{"compound": "monoclinic MnSb4Se7", "space_group": "C2/m", "method": "DFT (PBEsol)", "remark": "not the ground state", "a [Å]": 13.09, "b lattice parameter [Å]": 3.980, "c lattice constant [Å]": 12.07}
{"compound": "MAX-phase GaTi2N", "system": "Sn substituting for Ti, 1 out of 16", "method": "r2SCAN meta-GGA", "a [Å]": 3.003, "c lattice constant [Å]": 13.53, "average distance from the impurity site to the 3 nearest atoms [Å]": 2.638, "per-atom volume change ΔV/V0 [%]": 2.494}
{"compound": "TiO2-II", "space_group": "Pbcn", "system": "Cu substituting for Ti, 1 in 8", "method": "r2SCAN meta-GGA", "a [Å]": 4.533, "b lattice parameter [Å]": 5.493, "c lattice constant [Å]": 4.879, "average distance from the impurity site to the 6 nearest atoms [Å]": 1.945, "per-atom volume change ΔV/V0 [%]": -0.935}
{"compound": "tetragonal Al5RhLa", "space_group": "P4/mmm", "method": "r2SCAN meta-GGA", "a [Å]": 4.360, "c lattice constant [Å]": 7.112}
{"compound": "trigonal CuCo7Ta3Ti", "space_group": "P3m1", "system": "Ni substituting for Co (next to 6 Co), 1 out of 21", "method": "r2SCAN meta-GGA", "remark": "doubtful", "a [Å]": 4.728, "c lattice constant [Å]": 7.962, "average distance from the impurity site to the 6 nearest atoms [Å]": 2.439, "per-atom volume change ΔV/V0 [%]": 0.130}
{"compound": "monoclinic Hf3Ge3N8", "space_group": "C2", "system": "Si substituting for Ge (site 1 of 2), 1 out of 6", "method": "r2SCAN meta-GGA", "a [Å]": 9.575, "b lattice parameter [Å]": 7.490, "c lattice constant [Å]": 6.717, "average distance from the impurity site to the 4 nearest atoms [Å]": 1.798, "per-atom volume change ΔV/V0 [%]": -0.872}
{"compound": "orthorhombic Ta2O5", "space_group": "Cmmm", "system": "Te substituting for Ta, 12.5% Te substitution", "method": "r2SCAN meta-GGA", "a [Å]": 3.862, "b lattice parameter [Å]": 13.06, "c lattice constant [Å]": 3.861, "average distance from the impurity site to the 6 nearest atoms [Å]": 2.026, "per-atom volume change ΔV/V0 [%]": 0.868}
{"compound": "orthorhombic Al4Bi2O9", "space_group": "Pbam", "system": "Zr substituting for Bi, 1 out of 4", "method": "r2SCAN meta-GGA", "a [Å]": 7.580, "b lattice parameter [Å]": 8.161, "c lattice constant [Å]": 5.704, "average distance from the impurity site to the 4 nearest atoms [Å]": 2.106, "per-atom volume change ΔV/V0 [%]": -1.478}